Calculated properties

harmonic transition-state theory on optB88-vdW//rev-vdW-DF2 predicts that O-O bond scission in adsorbed O2 to give 2 O* on Ru(0001) precovered by 11.8 O nm⁻² (1.02 nm² of surface per periodic cell) (remark: the same calculation in rev-vdW-DF2 missed its lab check on clean surfaces' barriers) has a log10 k_fwd (s⁻¹) at 200 °C of 11.7, a log10 k_fwd (s⁻¹) at 300 °C of 11.9, a log10 k_fwd (s⁻¹) at 400 °C of 12.1 and a log10 of the reverse rate constant in s⁻¹ at 300 °C, per site at unit coverages of -10.7.

harmonic transition-state theory on r2SCAN+rVV10//rev-vdW-DF2 gives the reaction CoCl* → Co* + Cl* on Co/Si-terminated CoSi(100) precovered with 15.4 Si per nm² (1.17 nm² cell) (remark: the same calculation in rev-vdW-DF2 missed its lab check on clean surfaces' barriers; the surface itself rearranges; the layer rearranges into a higher form than its reference, and a lower one may exist; the slab's lower magnetic state isn't used) a log10 k_fwd (s⁻¹) at 200 °C of 12.2, a log10 k_fwd (s⁻¹) at 300 °C of 12.3, a log10 k_fwd (s⁻¹) at 400 °C of 12.3 and a log10 of the reverse rate constant in s⁻¹ at 300 °C, per site at unit coverages of 1.0.

harmonic transition-state theory on RPBE//rev-vdW-DF2 gives the reaction Al(Me-amd)(C2H5)* → Al(Me-amd)* + C2H5* on Al-terminated θ-CuAl2(001) (Me-amd: N,N'-dimethylacetamidinate) a log10 k_fwd (s⁻¹) at 200 °C of 1.7, a log10 k_fwd (s⁻¹) at 300 °C of 3.5, a log10 k_fwd (s⁻¹) at 400 °C of 4.9 and a log10 of the reverse rate constant in s⁻¹ at 300 °C, per site at unit coverages of 6.9.

harmonic transition-state theory on RPBE//rev-vdW-DF2 predicts that splitting of chemisorbed MoBr3 into adsorbed MoBr2 and a bromine adatom on Si-terminated Mo3Si(110) has a log10 k_fwd (s⁻¹) at 200 °C of 11.2, a log10 k_fwd (s⁻¹) at 300 °C of 11.4, a log10 k_fwd (s⁻¹) at 400 °C of 11.6 and a log10 of the reverse rate constant in s⁻¹ at 300 °C, per site at unit coverages of 10.5.

harmonic transition-state theory on rev-vdW-DF2 gives splitting of chemisorbed SiCl3 into adsorbed SiCl2 and a chlorine adatom on Si-terminated Mo5Si3(110) (remark: this method missed its lab check on barriers) a log10 k_fwd (s⁻¹) at 200 °C of 9.7, a log10 k_fwd (s⁻¹) at 300 °C of 10.2, a log10 k_fwd (s⁻¹) at 400 °C of 10.6 and a log10 of the reverse rate constant in s⁻¹ at 300 °C, per site at unit coverages of 2.8.

harmonic transition-state theory on optB88-vdW//rev-vdW-DF2 gives the reaction Mo(CH2CHCH2)Cp(CO)2* → Mo(CH2CHCH)Cp(CO)2* + H* on Mo(110) precovered with 11.4 H per nm² (1.75 nm² cell) (remark: the same calculation in rev-vdW-DF2 missed its lab check on clean surfaces' barriers; an adsorbed state may be short-lived; may be too fast, as any rise to the separated fragments isn't counted) a log10 k_fwd (s⁻¹) at 200 °C of 9.4, a log10 k_fwd (s⁻¹) at 300 °C of 10.0 and a log10 k_fwd (s⁻¹) at 400 °C of 10.5.

harmonic transition-state theory on r2SCAN+rVV10//rev-vdW-DF2 gives the elementary step CH2CC* + * → CHCC* + H* on Ir(211) (remark: the same calculation in rev-vdW-DF2 missed its lab check on barriers) a log10 k_fwd (s⁻¹) at 200 °C of 2.9, a log10 k_fwd (s⁻¹) at 300 °C of 4.8, a log10 k_fwd (s⁻¹) at 400 °C of 6.1 and a log10 of the reverse rate constant in s⁻¹ at 300 °C, per site at unit coverages of 5.2.

harmonic transition-state theory on RPBE//rev-vdW-DF2 gives AlF + H → Al + HF (all species adsorbed on Rh(111)) (remark: only an estimate, as no saddle converged) a log10 of the forward rate constant in s⁻¹ at 200 °C, per site at unit coverages of -11.1, a log10 of the forward rate constant in s⁻¹ at 300 °C, per site at unit coverages of -6.7, a log10 of the forward rate constant in s⁻¹ at 400 °C, per site at unit coverages of -3.6 and a log10 of the reverse rate constant in s⁻¹ at 300 °C, per site at unit coverages of 12.3.

harmonic transition-state theory on rev-vdW-DF2 gives splitting of chemisorbed Ta(CH3)3Cl2 into adsorbed Ta(CH2)(CH3)2Cl2 and a hydrogen adatom on Si-terminated TaSi2(10-12) (remark: this method missed its lab check on barriers; the barrier may be too low, as DFT didn't follow the whole path) a log10 k_fwd (s⁻¹) at 200 °C of 8.8, a log10 k_fwd (s⁻¹) at 300 °C of 9.6, a log10 k_fwd (s⁻¹) at 400 °C of 10.2, a log10 of the reverse rate constant in s⁻¹ at 300 °C, per site at unit coverages of 2.6 and a log10 of the reactive sticking coefficient at 300 °C of -1.7.

harmonic transition-state theory on RPBE//rev-vdW-DF2 predicts that the reaction SiHI* → SiH* + I* on Si-terminated C49-TiSi2(021) (axes a < c < b) has a log10 k_fwd (s⁻¹) at 200 °C of 8.0, a log10 k_fwd (s⁻¹) at 300 °C of 8.8, a log10 k_fwd (s⁻¹) at 400 °C of 9.4 and a log10 of the reverse rate constant in s⁻¹ at 300 °C, per site at unit coverages of 3.8.

harmonic transition-state theory on optB88-vdW//rev-vdW-DF2 gives the dissociation of adsorbed CH2NH2 into adsorbed CH2 and NH2 on the Si-terminated (112) surface of tetragonal MoSi2 (remark: the same calculation in rev-vdW-DF2 missed its lab check on barriers) a log10 k_fwd (s⁻¹) at 200 °C of 3.2, a log10 k_fwd (s⁻¹) at 300 °C of 4.9, a log10 k_fwd (s⁻¹) at 400 °C of 6.1 and a log10 of the reverse rate constant in s⁻¹ at 300 °C, per site at unit coverages of -3.9.

harmonic transition-state theory on rev-vdW-DF2 gives the reaction cyclo[CH(O)CHCHCHCH]* → (Cp)* + O* on Co(0001) (remark: this method missed its lab check on barriers) a log10 k_fwd (s⁻¹) at 200 °C of 9.5, a log10 k_fwd (s⁻¹) at 300 °C of 10.2, a log10 k_fwd (s⁻¹) at 400 °C of 10.7 and a log10 of the reverse rate constant in s⁻¹ at 300 °C, per site at unit coverages of -0.5.

harmonic transition-state theory on RPBE//rev-vdW-DF2 gives the reaction Al(CH3)2Cl2* → Al(CH3)2Cl* + Cl* on Al-terminated Al3Ta(110) (remark: an earlier saddle may be higher) a log10 k_fwd (s⁻¹) at 200 °C of 5.3, a log10 k_fwd (s⁻¹) at 300 °C of 6.6, a log10 k_fwd (s⁻¹) at 400 °C of 7.6 and a log10 of the reverse rate constant in s⁻¹ at 300 °C, per site at unit coverages of 7.2.